Computed values

amorphous InGaZnO4 of low density (5.53 g/cm³), metal with a share of the trapped electrons at an O vacancy holding one H (charge -1; with two electrons trapped on metals) by HSE06 ΔSCF on r2SCAN geometries (remark: not checked against measurements; a learned potential made the glass; without the cell's charged background, about 0.2 eV higher per unit of positive charge; some sites may ionize in a larger cell; some sites aren't minima in HSE06; some sites include a lasting rearrangement of the glass; most sites are probably less stable than at charge +1) -> core-level Zn 2p binding-energy shift (relative to its element's mean in the defect-free film, mean over 12 sites where that is Zn) -0.02 eV, core-level Zn 2p binding-energy shift (relative to its element's mean in the defect-free film, lowest of 12 sites where that is Zn) -0.76 eV, core-level Zn 2p binding-energy shift (relative to its element's mean in the defect-free film, highest of 12 sites where that is Zn) 0.64 eV
amorphous InGaZnO_x (In/Ga/Zn molar ratio 1/4/1), Zn atom (neighbours O at 1.88, 1.93, 2.07 and 2.08 Å; nearest metal Ga at 2.85 Å; 2.22 Å from the defect) at an O vacancy (charge +2; the missing O was bonded to 1 In, 2 Ga and 1 Zn; nearest metals Ga at 1.9 Å, Zn at 2.2 Å, In at 2.3 Å, Ga at 2.4 Å and Ga at 3.5 Å) by LAK ΔSCF on r2SCAN geometries (remark: not checked against measurements; a learned potential made the glass; includes a lasting rearrangement of the glass; without the cell's charged background, about 0.2 eV higher per unit of positive charge) -> core-level Zn 2p binding-energy shift (relative to its element's mean in the defect-free film) 0.17 eV
amorphous InGaZnO_x (In/Ga/Zn molar ratio 3/2/1), random atom, defect-free by LAK ΔSCF on r2SCAN geometries (remark: not checked against measurements; a learned potential made the glass) -> core-level Zn 2p binding-energy shift (relative to its element's mean in the defect-free film, mean over 16 sites) -0.01 eV, core-level Zn 2p binding-energy shift (relative to its element's mean in the defect-free film, lowest of 16 sites) -0.48 eV, core-level Zn 2p binding-energy shift (relative to its element's mean in the defect-free film, highest of 16 sites) 0.31 eV, scatter (1σ) of the core-level Zn 2p binding-energy shift (over 16 sites) 0.22 eV, core-level Zn 2p binding-energy shift (relative to its element's mean in the defect-free film, mean over the 9 sites where it's bonded to 4 O) 0.09 eV, core-level Zn 2p binding-energy shift (relative to its element's mean in the defect-free film, mean over the 6 sites where it's bonded to 5 O) -0.17 eV
amorphous InGaZnO_x (In/Ga/Zn molar ratio 2/1/3), Zn atom (with a share of the trapped electrons; neighbours O at 1.92, 1.97 and 1.97 Å; nearest metal In at 2.80 Å; 4.25 Å from the defect) at interstitial H (charge -1; as a hydroxyl; nearest metals Zn at 2.5 Å, In at 2.7 Å, Zn at 2.7 Å, Zn at 2.8 Å and In at 3.1 Å) by r2SCAN ΔSCF (remark: not checked against measurements; a learned potential made the glass; metals trap two of the electrons, and in HSE06 such forms are almost never as stable as charge +1; includes a lasting rearrangement of the glass; without the cell's charged background, about 0.2 eV higher per unit of positive charge) -> core-level Zn 2p binding-energy shift (relative to its element's mean in the defect-free film) 0.30 eV
amorphous In-Zn oxide (In:Zn = 1:2), Zn atom (neighbours O at 1.92, 1.98 and 2.00 Å; H at 1.60 Å; nearest metal Zn at 2.69 Å; 1.6 Å from the defect) at an O vacancy holding one H (charge -1; as H on metal; the missing O was bonded to 1 In and 3 Zn; nearest metals Zn at 1.9 Å, Zn at 2.1 Å, In at 2.3 Å, Zn at 2.4 Å and Zn at 2.8 Å) by r2SCAN ΔSCF (remark: not checked against measurements; a learned potential made the glass; it may ionize in a larger cell; metals trap two of the electrons, and in HSE06 such forms are almost never as stable as charge +1; without the cell's charged background, about 0.2 eV higher per unit of positive charge) -> core-level Zn 2p binding-energy shift (relative to its element's mean in the defect-free film) 0.22 eV
amorphous Ga-Zn-O with Ga:Zn = 2:1, Zn atom (neighbours O at 2.03, 2.03, 2.05, 2.06 and 2.11 Å; nearest metal Ga at 2.77 Å; 2.63 Å from the defect) at interstitial H (charge +1; as a hydroxyl; nearest metals Ga at 2.4 Å, Zn at 2.5 Å, Zn at 2.6 Å, Ga at 2.7 Å and Ga at 3.0 Å) by LAK ΔSCF on r2SCAN geometries (remark: not checked against measurements; a learned potential made the glass; includes a lasting rearrangement of the glass; without the cell's charged background, about 0.2 eV higher per unit of positive charge) -> core-level Zn 2p binding-energy shift (relative to its element's mean in the defect-free film) -0.31 eV
amorphous In-Zn-O with In:Zn = 1:5, Zn atom (with a share of the trapped electrons; neighbours O at 2.05, 2.08 and 2.34 Å; H at 2.16 Å; nearest metal Zn at 2.52 Å; 1.7 Å from the defect) at an O vacancy holding one H (charge -1; as H on metal; the missing O was bonded to 1 In and 3 Zn; nearest metals Zn at 1.7 Å, Zn at 1.9 Å, In at 2.1 Å, Zn at 2.6 Å and Zn at 2.9 Å) by LAK ΔSCF on r2SCAN geometries (remark: not checked against measurements; a learned potential made the glass; it may ionize in a larger cell; metals trap two of the electrons, and in HSE06 such forms are almost never as stable as charge +1; without the cell's charged background, about 0.2 eV higher per unit of positive charge) -> core-level Zn 2p binding-energy shift (relative to its element's mean in the defect-free film) -0.25 eV
amorphous InGaZnO4 with an amorphous Al2O3 overlayer, Zn atom (bonded to 3 O at 1.83 to 2.08 Å and 1 N at 2.02 Å; bonded to the added N; 0.2 Å into the amorphous InGaZnO4 from the interface) at N on O's site with added H (charge 0; 0.7 Å into the amorphous InGaZnO4 from the interface) in a stack by HSE06 ΔSCF (remark: atoms' shifts narrowly missed their lab check; one small model of the interface; includes a wider rearrangement of the stack) -> core-level Zn 2p binding-energy shift (relative to the same atom without the defect) 0.46 eV
amorphous InGaZnO_x (In/Ga/Zn molar ratio 1/3/6), Zn atom (with a share of the trapped electrons; neighbours O at 1.93, 2.02 and 2.12 Å; nearest metal Zn at 2.51 Å; 2.54 Å from the defect) at interstitial H (charge -1; as a hydroxyl; nearest metals Zn at 2.5 Å, Ga at 2.5 Å, Zn at 2.5 Å, Ga at 2.7 Å and Zn at 3.0 Å) by LAK ΔSCF on r2SCAN geometries (remark: not checked against measurements; a learned potential made the glass; metals trap two of the electrons, and in HSE06 such forms are almost never as stable as charge +1; includes a lasting rearrangement of the glass; without the cell's charged background, about 0.2 eV higher per unit of positive charge) -> core-level Zn 2p binding-energy shift (relative to its element's mean in the defect-free film) -0.04 eV
amorphous InGaZnO_x (In/Ga/Zn molar ratio 1/3/2), Zn atom (with a share of the trapped electrons; neighbours O at 1.94 and 1.98 Å; nearest metal Zn at 2.43 Å; 3.74 Å from the defect) at an O vacancy holding one H (charge -1; as H on metal; the missing O was bonded to 2 Ga and 2 Zn; nearest metals Ga at 1.8 Å, Zn at 2.2 Å, Ga at 2.4 Å, Zn at 3.3 Å and Ga at 3.6 Å) by LAK ΔSCF on r2SCAN geometries (remark: not checked against measurements; a learned potential made the glass; metals trap two of the electrons, and in HSE06 such forms are almost never as stable as charge +1; without the cell's charged background, about 0.2 eV higher per unit of positive charge) -> core-level Zn 2p binding-energy shift (relative to its element's mean in the defect-free film) 0.38 eV
amorphous Ga-Zn-O with Ga:Zn = 1:1, Zn atom (neighbours O at 1.94, 1.95 and 2.13 Å; H at 1.64 Å; nearest metal Ga at 2.99 Å; 1.64 Å from the defect) at interstitial H (charge -1; as H on metal; nearest metals Zn at 1.6 Å, Zn at 1.6 Å, Ga at 2.7 Å, Ga at 3.0 Å and Ga at 3.4 Å) by LAK ΔSCF on r2SCAN geometries (remark: not checked against measurements; a learned potential made the glass; usually not the lowest form at this charge; includes a lasting rearrangement of the glass; without the cell's charged background, about 0.2 eV higher per unit of positive charge) -> core-level Zn 2p binding-energy shift (relative to its element's mean in the defect-free film) 0.23 eV
beta-gallium(III) oxide (C2/m, monoclinic), V_O–Zn_Ga complex, charge -1, on the O site with 3 Ga at 1.84 to 1.94 Å and the Ga site with 6 O at 1.94 to 2.07 Å, atom: Zn with 5 O at 1.98 to 2.15 Å, part of the defect by HSE06 ΔSCF on r2SCAN geometries (remark: such values missed their lab check, which had only other elements) -> core-level Zn 2p binding-energy shift (relative to Zn on Ga's site at charge -1) 0.51 eV
amorphous In-Zn-O with In:Zn = 5:1, Zn atom (neighbours O at 1.93, 2.01, 2.04, 2.16 and 2.26 Å; nearest metal Zn at 2.84 Å; 2.36 Å from the defect) at interstitial H (charge +1; as a hydroxyl; nearest metals Zn at 2.4 Å, In at 2.6 Å, Zn at 2.7 Å, In at 2.7 Å and In at 2.8 Å) by HSE06 ΔSCF on r2SCAN geometries (remark: not checked against measurements; a learned potential made the glass; without the cell's charged background, about 0.2 eV higher per unit of positive charge) -> core-level Zn 2p binding-energy shift (relative to its element's mean in the defect-free film) 0.36 eV
amorphous InGaZnO_x (In/Ga/Zn molar ratio 5/1/3), Zn atom (neighbours O at 1.95, 1.95 and 2.03 Å; H at 1.63 Å; nearest metal Zn at 2.70 Å; 1.63 Å from the defect) at an O vacancy holding one H (charge +1; as H on metal; the missing O was bonded to 2 In and 2 Zn; nearest metals Zn at 1.9 Å, Zn at 2.0 Å, In at 2.2 Å, In at 2.4 Å and Ga at 3.3 Å) by LAK ΔSCF on r2SCAN geometries (remark: not checked against measurements; a learned potential made the glass; without the cell's charged background, about 0.2 eV higher per unit of positive charge) -> core-level Zn 2p binding-energy shift (relative to its element's mean in the defect-free film) 0.54 eV
amorphous InGaZnO_x (In/Ga/Zn molar ratio 1/1/4), Zn atom (neighbours O at 1.92, 1.93, 1.97 and 1.99 Å; nearest metal Ga at 3.14 Å; 2.4 Å from the defect) at interstitial H (charge +1; as a hydroxyl; nearest metals Zn at 2.4 Å, Ga at 2.4 Å, Zn at 2.6 Å, In at 2.7 Å and Ga at 3.3 Å) by r2SCAN ΔSCF (remark: not checked against measurements; a learned potential made the glass; includes a lasting rearrangement of the glass; without the cell's charged background, about 0.2 eV higher per unit of positive charge) -> core-level Zn 2p binding-energy shift (relative to its element's mean in the defect-free film) 0.15 eV
amorphous Ga-Zn-O with Ga:Zn = 5:1, Zn atom (neighbours O at 1.92, 1.92 and 1.96 Å; H at 1.62 Å; nearest metal Ga at 2.85 Å; 1.62 Å from the defect) at interstitial H (charge -1; as H on metal; nearest metals Zn at 1.6 Å, Ga at 1.8 Å, Ga at 2.7 Å, Ga at 2.8 Å and Ga at 2.8 Å) by r2SCAN ΔSCF (remark: not checked against measurements; a learned potential made the glass; usually not the lowest form at this charge; without the cell's charged background, about 0.2 eV higher per unit of positive charge) -> core-level Zn 2p binding-energy shift (relative to its element's mean in the defect-free film) 0.13 eV
amorphous In-Zn-O with In:Zn = 2:1, Zn atom (neighbours O at 1.97, 1.97, 1.99 and 2.04 Å; nearest metal In at 2.93 Å), defect-free, quenched sample 8 by HSE06 ΔSCF on r2SCAN geometries (remark: not checked against measurements; a learned potential made the glass) -> core-level Zn 2p binding-energy shift (relative to its element's mean in the defect-free film) 0.28 eV